Calculated properties

MgSc2SiN4 in I-42m by PBEsol (remark: without LO-TO splitting) => highest Γ-point phonon frequency 759 cm-1
CdMgTe3Zn in #160 by PET-OMAD-S (machine-learned potential) => mean atomic volume 32 Å³/atom
Cu4Hg2SiGeS8 in Pm, +1% uniaxial strain along [100] by r2SCAN => lowest optical-branch frequency at the BZ center (negative for an imaginary mode) 33.58 cm-1
LaAu2ZnGe in I-4m2 by PET-OMat-S (machine-learned potential) => C44 24.95 GPa, Poisson's ratio ν_H in the Hill approximation 0.423, v_L (polycrystal) 3.211 km s⁻¹, shear sound speed (polycrystalline) 1.172 km s⁻¹, Debye temperature from elastic wave velocities 142.4 K